Computed values

Calculations on antipolar o-HfO2 (Pbca) with Ti substituted at 12.5% of the cation sites (coherent with the (111) plane of the polar phase at +2% biaxial strain, in its own most stable orientation, one SQS supercell (Hf28Ti4O64)) with r2SCAN+rVV10 yield an average QTAIM atomic charge of Ti of 2.36 e, an average QTAIM atomic charge of Hf of 2.73 e and an average QTAIM atomic charge of O of -1.34 e.

With r2SCAN+rVV10, we obtain for antipolar o-Hf0.5Zr0.5O2 (Pbca) with Ti substituted at 12.5% of the cation sites (coherent with the (001) plane of the polar phase at -2% biaxial strain, in its own most stable orientation, one SQS supercell (Hf14Zr14Ti4O64)) an average QTAIM atomic charge of Ti of 2.35 e, an average QTAIM atomic charge of Hf of 2.73 e, an average QTAIM atomic charge of Zr of 2.69 e and an average QTAIM atomic charge of O of -1.33 e.